Calculated properties

[GGA-PBEsol] Cu2La2O5 (100) surface in Pbam, 10.8 Å film: mean density of states in a window of roughly ±0.2 eV centred on EF = 0.387 states/eV per atom
[LDA] Ba2SiTeS3 in Cc (remark: doubtful: it includes the strain energy of another functional's geometry): ΔEf = -1.54 eV/atom
[LDA] V2Mo2S7Se in P3m1, substitutional scandium on the molybdenum site (Sc_Mo) (site 1 of 2), 1 in 6: mean density of states in a window of roughly ±0.4 eV centred on EF = 0.491 states/eV per atom, spin polarisation in the vicinity of the Fermi level = -5.20 %, net spin magnetization integrated over the cell = 2.05 μ_B, maximum site-projected spin moment = 0.835 μ_B
[GGA-PBEsol] Cd3BeTe4 (100) surface in I-42m, 9.4 Å film: IP = 5.37 eV